First-principles data

Calculations on Co8 Mo1 (I4/mmm) with PBEsol yield a net magnetic moment μ of 0.99 μB/atom.
With HSE06, we obtain for CuPt2NiAl4 (Pmmm) a calculated electronic band gap of 0.00 eV.